Simulation summary

Q: What does RPA@r2SCAN give for rhombohedral tungsten disulphide?
A: The formation energy from the elements is -0.98 eV/atom.
Experimentally, WS2 (P63/mmc) has a formation enthalpy of -259.41 kJ/mol (298 K).